compound, case, method, H–C–I angle [degrees]
gaseous CHF2I, name: difluoroiodomethane, ωB97X-D3(BJ), 109